First-principles data

Q: What does RPBE give for ZrMoS4 (space group P-6m2, No. 187) (-0.75% [11-20] uniaxial strain) (remark: doubtful)?
A: The density of states within about 0.2 eV of the Fermi level is 0.164 states/eV per atom.

Q: What does PET-OMat-S (machine-learned potential) give for Pd6Ge2Si (space group P-6) (remark: without LO-TO splitting)?
A: The top optical phonon is 303 cm-1.